With RPBE//rev-vdW-DF2, we obtain for the reaction Ta((CH3)3CN)(N(CH3)2)2* → Ta(N(CH3)2)2* + (CH3)3CN* on Al-terminated Al3Ta(110) (remark: this method puts whole depositions too far uphill) a reaction energy E_rxn, non-interacting separate adsorbates of 0.52 eV.
With HSE06-D3(BJ)//r2SCAN+rVV10, we obtain for the reaction Cl* + B2H6 → H* + B2H5Cl on Si0.5Ge0.5(100)-(2×1), with one Cl on each dimer atom (1.22 nm² cell) (remark: not checked against measurements; one random arrangement of the alloy) a final-state energy with products adsorbed, relative to reactants at infinite separation of 0.18 eV, a reaction energy from the separated reactants to the separated products of 0.30 eV and an energy required to desorb the gaseous product of 0.13 eV.
With r2SCAN+rVV10//rev-vdW-DF2, we obtain for the step in which adsorbed MoI2 and adsorbed H react to give adsorbed MoI and adsorbed HI on Mo(321) (remark: this method puts whole depositions too far uphill) a reaction energy E_rxn, non-interacting separate adsorbates of 2.79 eV.
With RPBE//r2SCAN+rVV10, we obtain for the reaction N-H* + Ru(EtCp)2 → N-Ru(EtCp)* + EtCpH (Ru(EtCp)2 = bis(ethylcyclopentadienyl)ruthenium) on TiN(111):NH (one NH in each N site of the next layer to grow) (A = 0.93 nm² per cell) (remark: not checked against measurements) a reaction energy from the separated reactants to the separated products of 1.51 eV.
Calculations on the reaction CH2C* → CHC* + H* on Co/Si-terminated CoSi2(110) with RPBE//rev-vdW-DF2 (remark: not checked against measurements) yield a reaction energy E_rxn, non-interacting separate adsorbates of 0.53 eV.
With RPBE//rev-vdW-DF2, we obtain for the reaction Ru(hfac)(CO)2* → Ru(hfac)(CO)* + CO* on Ru(0001) (hfac: hexafluoroacetylacetonate) (remark: this method puts whole depositions too far uphill) a reaction energy E_rxn, non-interacting separate adsorbates of -0.24 eV.
Calculations on the reaction CH3CH2CH2C* → CH3CH2CHC* + H* on W(110) with optB88-vdW//rev-vdW-DF2 (remark: not checked against measurements) yield a reaction energy E_rxn, non-interacting separate adsorbates of -0.07 eV.
With RPBE//rev-vdW-DF2, we obtain for the reaction SiCl2F* → SiCl2* + F* on Mo/Si-terminated tetragonal MoSi2(110) (remark: not checked against measurements) a reaction energy E_rxn, non-interacting separate adsorbates of 0.37 eV.
Calculations on the elementary step CH3CH(CH3)NH2* → CH3CH(CH3)NH* + H* at the Ni/Si-terminated (111) surface of NiSi with rev-vdW-DF2 (remark: not checked against measurements) yield a reaction energy E_rxn, non-interacting separate adsorbates of -0.36 eV.
Calculations on the conversion of cyclo[CH(SiI3)CHCHCHCH]* to cyclo[CH(SiI2)CHCHCHCH]* + I* over RhSi(011) (MnP prototype, Si-terminated, axes b < a < c) with rev-vdW-DF2 (remark: not checked against measurements) yield a reaction energy E_rxn, non-interacting separate adsorbates of -2.20 eV.
With r2SCAN+rVV10//rev-vdW-DF2, we obtain for the reaction CCN* → C2* + N* on Al-terminated γ-TiAl(110) (remark: not checked against measurements; the slab's lower magnetic state isn't used) a reaction energy E_rxn, non-interacting separate adsorbates of -0.87 eV.
With RPBE//rev-vdW-DF2, we obtain for *RuO3(OH) → *RuO3 + *OH on the Al-terminated (100) facet of RuAl (remark: this method puts whole depositions too far uphill) a reaction energy E_rxn, non-interacting separate adsorbates of 0.10 eV.
Calculations on the reaction Hf(NMe2)4 → Hf(NMe2)3* + NMe2* (Hf(NMe2)4 = tetrakis(dimethylamido)hafnium) at a full inhibitor layer of bis(dimethylamino)dimethylsilane (bound by SiMe2(NMe2)2 → SiC6H17N2* + ½ H2; 0.7 per nm²) on clean Co(0001) (A = 1.47 nm² per cell) with r2SCAN+rVV10 (remark: not checked against measurements; the inhibitors move aside, over an unknown barrier) yield a final-state energy with products adsorbed, relative to reactants at infinite separation of -2.34 eV.
Calculations on the reaction GeH3* → GeH2* + H* (decomposition of an adsorbed fragment; the group's H moves to a surface Si atom that is two bonds from its site, and its Ge atom bonds to a surface Si atom that is bonded to its site) at the two atoms of one dimer (Si-GeH3 and Si-H) on otherwise clean silicon(001)-2×1, strained by −3.0% in-plane (A = 2.22 nm² per surface cell) with RPBE//r2SCAN+rVV10 (remark: not checked against measurements; a bare dimer is flat rather than buckled in some state) yield a ΔE_rxn, product at the best site found of -0.87 eV.
Calculations on the CH3CH* → CH3C* + H* step on the Ni-terminated δ-Ni2Si(100) slab (axes b < a < c) with r2SCAN+rVV10//rev-vdW-DF2 (remark: not checked against measurements) yield a reaction energy E_rxn, non-interacting separate adsorbates of 0.05 eV.
With rev-vdW-DF2, we obtain for the reaction AlH(CH3)* → Al(CH3)* + H* on Al/Ni-terminated NiAl(110) (remark: this method puts whole depositions too far uphill) a reaction energy E_rxn, non-interacting separate adsorbates of -0.13 eV.